Simulation summary

Si(100)-(2×1), with one F on each dimer atom, etch step (*Ge)(*Si)SiF2 + F2(g) → (*Si)SiF3 + *GeF (F2 breaking the Si-Ge back bond; once the site has reacted with 1 F2; Ge in place of one of the site's Si neighbours), 1.18 nm² cell by ωB97M-V//r2SCAN+rVV10 (remark: not checked against measurements) -> reaction energy ΔE = E(product) − E(separated reactants), most favorable site found -7.32 eV
gas-phase reaction RuCpEt(CO)2 + HF → RuEtF(CO)2 + CpH by r2SCAN-D4//PBE0-D3(BJ) (remark: not checked against measurements; the saddle lies below the separated products; the barrier from the reactants' complex may be much higher) -> single-step enthalpy of the transition state relative to separated reactants at 298 K 66.5 kJ mol⁻¹